compound & symmetry & method & remark & result \\
\hline
TiTl2 & C2/m, #12 & optB86b-vdW & - & theoretical energy band gap 0.00 eV \\
Au4FP2Y & Cmce, #64 & r2SCAN+rVV10 & - & formation energy from the elements -1.04 eV atom⁻¹ \\
BaO4RaSi & Pnma, #62 & DFT (r2SCAN) & - & compression modulus 79 GPa \\
Co4CrSi4Ti3 & Pmc21, #26 & DFT (r2SCAN) & - & compression modulus 183 GPa \\
rhombohedral arsenic triiodide & R-3, #148 & DFT (r2SCAN) & - & net magnetization 0.00 μ_B/atom \\
Cu3Ga2P4 & R3m, #160 & r2SCAN+rVV10 & - & net magnetization 0.00 μ_B/atom \\
CuFe2SnC2O4F12 & C2/c & r2SCAN+rVV10 & - & D_calc 3.43 g/cm³; energy relative to competing phases 42 meV/atom; E_coh 4.67 eV atom⁻¹ \\
InN3W & Cmme, #67 & r2SCANh & - & net magnetization 0.00 μ_B/atom \\
F6FeMn2 & P42/mnm, #136 & DFT (r2SCAN) & - & compression modulus 103 GPa \\
CrHfNSe2 & R-3m, #166 & r2SCAN+rVV10 & the magnetic order is undecided & net magnetization 0.60 μ_B/atom \\
CrFe6Ge2W3 & P3m1, #156 & DFT (r2SCAN) & - & modulus of elasticity in shear 117 GPa; tensile modulus 298 GPa \\
InN3Sc2 & P63/mcm, #193 & DFT (r2SCAN) & - & volume 12.1 A^3/atom \\